According to MACE-MPA-0 (machine-learned potential), GeSi8C (R3m) (at 4 GPa) has a volume per atom of 18.0 Å³ per atom.
At the r2SCAN+D3(BJ) level, CsAgOsO4 (I-4) shows a volume per atom of 22.3 Å³ per atom.
At the r2SCAN+rVV10 level, Pb2CdI6 (P-31m) (at 6 GPa) shows a volume per atom of 33.2 Å³ per atom.
According to PET-MAD-S 1.6 (machine-learned potential), Cs2K2BeSb2 (#166) has a volume per atom of 45.8 Å³ per atom.